Al1 Cu1 (space group C2/m, No. 12), N at a vacancy of Cu near Cu on Al's site, replacing one 4i Al atom whose nearest neighbor is Cu at 2.50 Å, cell with β = 125° by RPBE (remark: not checked against measurements) -> formation energy relative to that of interstitial N next to a vacancy of Al, vacancy on the 4i Al site whose nearest neighbor is Cu at 2.50 Å -0.93 eV